Within DFT-r2SCAN, SnIrO4 in Cmmm is found to have a formation energy from the elements of -1.31 eV/atom.

Within DFT-r2SCAN, HgMgAgTlS₄ in I4̄ is found to have a formation energy from the elements of -0.57 eV/atom.

Within HSE06+D3, CdHgGeS₄ in I4̄ is found to have a formation energy from the elements of -0.46 eV/atom.

GaZn₂CuTe₄ in I4̄ was studied in DFT-r2SCAN, where its formation energy from the elements equals -0.45 eV/atom.